KCuO (P63/mmc) by DFT-PBEsol => formation energy -0.62 eV/atom